Sr4CdGe3 (space group Pmm2) by DFT-r2SCAN => largest atomic moment 0.03 μB, magnetisation 0.01 T, size of the spin polarisation at Fermi level 10 %